formula; symmetry; case; theory; remark; result
CaMoO₄(001) (I4₁/a)/Cu₂WS₄(001) (I4̄2m); -; -; r2SCAN+rVV10; -; "ideal work of separation (W_sep) 0.396 J m⁻²; shortest interatomic distance across the interface 3.02 angstrom; interfacial dipole 0.548 eV"
interface between Ag(111) and Ta₂O₅(100); -; -; r2SCAN+rVV10 with HSE06 band edges; -; Schottky barrier to the conduction band 0.467 eV
MgO₂H₂(0001) (P3̄m1)/Ge(110) (Fd3̄m), fit 2; -; -; r2SCAN+rVV10; -; "ideal work of separation (W_sep) 0.218 J m⁻²; shortest interatomic distance across the interface 2.53 angstrom; interfacial dipole -0.443 eV"
Y₂C(0001) (R3̄m)/Ta₂C(0001) (P3̄m1); -; -; r2SCAN+rVV10; -; "ideal work of separation (W_sep) 3.14 J m⁻²; shortest interatomic distance across the interface 3.16 angstrom; work function of Y₂C minus that of Ta₂C -1.01 eV"
β-SiZr; -; temperature: 933, phases: crystal; r2SCAN; -; volume of the crystal at 933 K from ab initio molecular dynamics 18.09 Å³ per atom
ordered In₀.₂₅Al₀.₇₅N; I4̄2m; -; r2SCAN+rVV10; -; bulk elastic modulus 193 GPa
Al₂O₃(100) (C2/m) covered by AgBr(100) (Fm3̄m); -; -; r2SCAN+rVV10 with HSE06 band edges; -; "valence band step from Al₂O₃ to AgBr 1.92 eV; conduction band step from Al₂O₃ to AgBr -2.78 eV"
Pt3Rh on amorphous HfO2; -; -; r2SCAN; a learned potential made the glass; "vacuum work function of the electrode cleaved from the insulator 5.21 eV; ideal work of separation with unrelaxed surfaces 1.62 J m⁻²"